digallium triselenide (I41md), neutral missing selenium atom (3-fold site), in the gallium-rich limit, using a cell of 40 atoms / HSE / formation energy: 1.19 eV
TiZrGe4O12 (C2), neutral missing oxygen atom (site 3 of 6), 36 atoms per supercell, pure elements as reference / HSE / formation energy: 3.93 eV
HfTi2CN2 (P-3m1) / PET-OMAD-S (machine-learned potential) / shear modulus (Hill average): 169.8 GPa / Young's modulus (Hill average): 415.1 GPa / elastic constant C11: 470.8 GPa / elastic constant C12: 128.7 GPa / elastic constant C13: 154.5 GPa / elastic constant C33: 427.8 GPa
RuY2Ca (P4/mmm) / r2SCAN+rVV10 / theoretical band gap: 0.00 eV
InZnAsTe (11-20) (R3m), film thickness 8.6 Å / LDA / theoretical band gap: 1.10 eV
AuLaS2 (Pbcm), phosphorus incorporated on the sulfur sublattice (5-fold site), 1 out of 16 / r2SCAN+rVV10 / theoretical widest gap near the Fermi level: 0.847 eV / theoretical gap between filled and empty levels: 0.107 eV
W2S3Te (P3m1), P substituting for S (site 2 of 6), 1 in 18 / r2SCAN+D3(BJ) / substitution energy: 1.53 eV
Ni2Ir3La (P6/mmm), neutral lanthanum-on-nickel antisite defect, 36 atoms per supercell, pure elements as reference / BEEF-vdW (remark: doubtful: it includes the strain energy of another functional's geometry) / formation energy: 2.50 eV
Na4Rb2Cs2SeS3 (I4mm) / BLYP (remark: doubtful: it includes the strain energy of another functional's geometry) / energy of mixing from CsRbNa2S2 and CsRbNa2Se2 in the P4mm structure: 1.412 meV/atom
NbSmNaKO5 (P4/nmm), neutral missing samarium atom, cell size N_atoms = 36 / GGA-PBEsol / theoretical gap between filled and empty levels: 0.000 eV / theoretical widest gap near the Fermi level: 0.201 eV
Al3Cu2RhZr3 (P-62m) / WC (remark: doubtful: it includes the strain energy of another functional's geometry) / formation energy: -0.59 eV/atom
V2HfCaO8 (I-4m2) / PET-OMAD-S (machine-learned potential) / elastic constant C44: 42.78 GPa / Poisson's ratio (Hill average): 0.335 / longitudinal speed of sound in a polycrystal: 6.555 km/s / transverse speed of sound in a polycrystal: 3.267 km/s / elastic Debye temperature: 472.6 K
Ta3NbW8 (P3m1), Mn substituting for Ta (next to 3 Nb and 5 W), 1 in 12 / vdW-DF3-opt1 / density of states within about 0.4 eV of the Fermi level: 0.487 states/eV per atom
Mn2InBiO6 (R3), iron incorporated on the manganese sublattice (site 1 of 2), 1 out of 8 / r2SCAN+rVV10 (remark: doubtful: it includes the strain energy of another functional's geometry) / substitution energy: 1.62 eV
Al5RuMo2 (P4/mmm), neutral missing ruthenium atom, 32 atoms per supercell, pure elements as reference / GGA-PBEsol / formation energy: 0.41 eV
Cu5Ta (101) (P4/mmm), film thickness 10.5 Å / r2SCAN+SOC (remark: doubtful: it includes the strain energy of another functional's geometry) / surface energy: 2.04 J/m2
HgCu2GeSSe3 (Cm) / GGA-PBEsol (remark: without LO-TO splitting) / highest zone-center phonon frequency: 331 cm-1
Al3TaTi2 (010) (Cmmm), film thickness 5.9 Å / GGA-PBEsol / theoretical band gap: 0.00 eV
ScAuSi (P-6m2), neutral Sc vacancy (site 2 of 2), 24-atom cell / GGA-PBEsol (remark: doubtful: the average over energy may be far from the value at the Fermi level itself, and can even change the other way) / density of states within about 0.4 eV of the Fermi level: 0.377 states/eV per atom
MgRb2CsBr5 (100) (Immm), film thickness 5.2 Å / HISS / ionization energy: 6.62 eV
Ga2ZrHf (110) (I41md), film thickness 5.4 Å / HSE / work function: 4.80 eV
W2N3 (P63/mmc), C substituting for N (3-fold site), 1 in 24 / PET-OMAD-S (machine-learned potential) (remark: doubtful: it includes the strain energy of another functional's geometry) / substitution energy: 2.44 eV
CaNi4Sn2 (I4/mcm), (101) surface, 13.6 Å film / HSE / density of states within about 0.2 eV of the Fermi level: 0.378 states/eV per atom
Pb3InRu2 (Fmmm) / GGA-PBEsol / volume: 22.9 Å³/atom